Computed values

Zn/Hf co-substituted GaN in the layered hexagonal phase, kept flat, with cation-site fractions of 4.17% and 4.17%, respectively, stress-free, one quasi-random Ga44Zn2Hf2N48 cell by r²SCAN+rVV10 (remark: not checked against measurements) -> lattice constant a 3.322 Å, lattice constant c 4.706 Å
reaction Ir(cyclo[CCH2CH2CHCHCH2CH2CH])(MeCp)* → Ir(MeCp)* + cyclo[CCH2CH2CHCHCH2CH2CH]* on Ir(211) by harmonic transition-state theory on rev-vdW-DF2 (remark: this method missed its lab check on barriers) -> log10 of the forward rate constant in s⁻¹ (200 °C) 12.3, log10 of the forward rate constant in s⁻¹ (300 °C) 12.4, log10 of the forward rate constant in s⁻¹ (400 °C) 12.4, log10 of the backward rate constant in s⁻¹ (300 °C, per site at unit coverages) 8.0
gaseous WCl5(NH2), name: amidopentachlorotungsten by binary-encounter-Bethe (BEB) theory on Hartree-Fock orbitals with an ωB97M-V threshold (remark: not checked against measurements; Hartree-Fock's electronic state may differ from DFT's) -> electron-impact ionization rate coefficient (Maxwellian electrons, kT = 2 eV) 3e-16 m³/s, electron-impact ionization rate coefficient (Maxwellian electrons, kT = 3 eV) 3.1e-15 m³/s, electron-impact ionization rate coefficient (Maxwellian electrons, kT = 5 eV) 2.4e-14 m³/s, electron-impact ionization rate coefficient (Maxwellian electrons, kT = 10 eV) 1.4e-13 m³/s
the gas-phase reaction Mo(NEt2)5 → Mo(NHEt)(NEt2)4 + C2H4 by r²SCAN-D4//PBE0-D3(BJ) (remark: not checked against measurements) -> reaction enthalpy at 298 K 43.0 kJ/mol
InGaZnO₄ quenched into the amorphous state at 270 K ps⁻¹, O atom (bonded to 1 In and 2 Ga; 1.79 Å from the defect) at interstitial H (charge +1; as a hydroxyl; nearest metals Ga at 2.4 Å, Ga at 2.6 Å, In at 2.7 Å, In at 2.8 Å and Ga at 2.9 Å) by r2SCAN (remark: such values missed their lab check; a learned potential made the glass) -> quadrupole coupling C_Q of ¹⁷O 4.84 MHz, field-gradient asymmetry η 0.53
single aluminum atom adsorbed on the Al-terminated (110) facet of Al₃Nb in the D022 phase, ideal cut, lowest-energy termination by PBEsol (remark: the same calculation in r2SCAN missed its lab check on pure metals' adatoms) -> migration barrier (along [-110]) 0.87 eV, activation energy of diffusion, formation plus migration (along [-110], stoichiometric crystal at 300 °C) 1.47 eV, migration barrier (across [-110]) 0.90 eV, activation energy of diffusion, formation plus migration (across [-110], stoichiometric crystal at 300 °C) 1.51 eV
the reaction SiH3SiH2SiH2* → SiH3SiH2* + SiH2* on Si-terminated hexagonal MoSi2(10-11) by r²SCAN+rVV10//rev-vdW-DF2 (remark: the same calculation in rev-vdW-DF2 missed its lab check; a bond is so stretched that an adsorbate may be little more than its pieces; the saddle has no imaginary mode on a rigid slab; a lower path, on which other bonds change too, may exist; the barrier may be far too high, as the path may not begin at the reactant's lowest pose) -> activation barrier from the adsorbed reactant 0.64 eV
a-HfO₂ slab with 6.7 surface OH per nm², ethanethiol adsorbed, 1.19 nm² cell by r²SCAN+rVV10 (remark: one patch of a glass that a learned potential made) -> change in the cell's dipole moment on adsorption (positive if its positive end points outward) 0.06 e Å, zero-point correction to the adsorption energy 0.05 eV, harmonic entropy of adsorption (250 °C, 1 bar) -165 J/(mol K)